compound	space group	method	remark	calculated band-gap energy (incl. SOC) [eV]
Ag4ICl8	C2/m	r2SCAN+rVV10	-	0.00
Na<sub>4</sub>Tm<sub>3</sub>ScTe<sub>8</sub>	R-3m, rhombohedral	r2SCAN+rVV10	4f levels left out	0.99
SrPt<sub>5</sub>Si<sub>3</sub>	Cmcm, orthorhombic	r2SCAN meta-GGA	-	0.00
CaLa<sub>2</sub>HfP<sub>4</sub>	P2/m, monoclinic	HSE06 hybrid DFT	-	0.00
SrAu2	Imma	r2SCAN meta-GGA	-	0.00
Au<sub>3</sub>O<sub>4</sub>	P2<sub>1</sub>/c, monoclinic	r2SCAN meta-GGA	-	0.00
Co<sub>3</sub>Sn<sub>5</sub>Sb	P2/m, monoclinic	r2SCAN meta-GGA	-	0.00
Sr2InSnN	P21/m	r2SCAN+rVV10	-	0.00
Ba<sub>2</sub>CaPd<sub>3</sub>Bi<sub>4</sub>	P-4m2, tetragonal	HSE06 hybrid DFT	-	0.00
VPt8Ga2	C2/m	r2SCAN meta-GGA	-	0.00
Pd<sub>8</sub>Sn<sub>2</sub>Sb	Immm, orthorhombic	r2SCAN meta-GGA	-	0.00
YOsPO	P4/nmm	HSE06 hybrid DFT	-	0.00
WMnFeAl	F-43m, cubic	r2SCAN meta-GGA	-	0.00
Ba2RhBiN	P4/mmm	r2SCAN+rVV10	-	0.00
Y<sub>3</sub>FeTe	P2<sub>1</sub>/m, monoclinic	r2SCAN+rVV10	-	0.00
Pu<sub>2</sub>ClF<sub>6</sub>	Immm, orthorhombic	r2SCAN+U	-	0.00
Y<sub>3</sub>ScC<sub>2</sub>Te<sub>2</sub>	P3m1, trigonal	HSE06 hybrid DFT	-	0.00
NpPd<sub>2</sub>Si<sub>2</sub>	I4/mmm, tetragonal	r2SCAN meta-GGA	-	0.00
Tl<sub>4</sub>Br<sub>3</sub>F<sub>2</sub>	C2/m, monoclinic	r2SCAN+rVV10	-	0.00
CaPtN	P42/mmc	HSE06 hybrid DFT	-	0.00
Ac<sub>2</sub>AgIn<sub>3</sub>	Cm, monoclinic	r2SCAN meta-GGA	-	0.00
Cu<sub>6</sub>AuAl	P-6m2, hexagonal	r2SCAN meta-GGA	-	0.00
Rh<sub>3</sub>SnTe<sub>5</sub>	P2/m, monoclinic	HSE06 hybrid DFT	-	0.00
Fe<sub>2</sub>PtCu	Pmmn, orthorhombic	r2SCAN meta-GGA	-	0.00